First-principles data

compound, space group, case, theory, remark, result, experiment
ε-CoSi, -, -, MS-B86bl, doubtful: it includes the strain energy of another functional's geometry, E_f -0.58 eV per atom, formation enthalpy = -24 kcal/mol (FeSi type)
CsRbTeF6, P3, -, GGA-PBEsol, -, calculated minimum direct band gap 4.537 eV, -
Cu2Sr, I4_1/amd, -, PET-MAD-S 1.6 (machine-learned potential), -, elastic modulus C44 24.35 GPa; isotropic Poisson ratio (VRH) 0.314; polycrystalline longitudinal elastic wave velocity vl 3.988 km s⁻¹; transverse sound velocity vt of the polycrystalline aggregate 2.079 km s⁻¹; ΘD (elastic) 248.1 K, -
V2SnPtS8, P3m1, -, r²SCAN, -, magnetization M 0.17 Bohr magnetons per atom, -
CaIrPd, Imma, -, GGA-PBEsol, -, room-temperature resistivity 17.5 μΩ cm, -
In6PSb5, Pmm2, -, PET-OMat-S (machine-learned potential), -, modulus of rigidity (Hill average) 19.90 GPa; Young's modulus (Voigt–Reuss–Hill average) 51.11 GPa; isotropic Poisson ratio (VRH) 0.284; Vickers hardness HV from an empirical formula 3.004 GPa; polycrystalline longitudinal elastic wave velocity vl 3.529 km s⁻¹; transverse sound velocity vt of the polycrystalline aggregate 1.937 km s⁻¹, -
In3B2As5, Imm2, -, GGA-PBEsol, -, B0 75 GPa, -
AgLi2PS4, I-42m, +6.75% shear strain between [100] and [001], optB86b-vdW, -, energy difference ΔE with respect to the unstrained lattice 4.678 meV per atom; shear component of the stress tensor 1.135 GPa, -
Al2Ti, P6/mmm, -, TM, -, E_f -0.32 eV per atom, -
ZnAl2O4 spinel, Fd-3m, -1.5% uniaxial strain along [110], rigid-ion Morse (force field), -, energy difference ΔE with respect to the unstrained lattice 1.644 meV per atom; applied uniaxial stress (σ > 0 for tension) -3.799 GPa, -
Rh2Ti, Cmmm, +1% biaxial strain in the (001) plane, BLYP, -, electronic density of states near the Fermi level (within about 0.2 eV) 0.761 states/eV per atom; energy difference ΔE with respect to the unstrained lattice 2.392 meV per atom; mean in-plane normal stress in the tension-positive convention 2.360 GPa, -
Ga2Mn2YC, P4/mmm, -2% uniaxial strain along [100], HISS, -, magnetization M 1.02 Bohr magnetons per atom, -
WTa2TiN4, P3m1, -, r²SCAN, -, V/N 10.4 Å³ per atom, -
HfAl2O5, Cmcm, -, r2SCAN+D3(BJ), -, V/N 11.0 Å³ per atom, -
SrNa2Se2, P-3m1, -, GGA-PBEsol, -, highest Gamma-point phonon wavenumber of the calculated cell 219.4 cm⁻¹, -
2H-CuYO2, -, +0.8% uniaxial strain along [0001], HSE, -, calculated bandgap 3.99 eV, unstrained CuYO2 (phase not stated): optical gap = 3.5 eV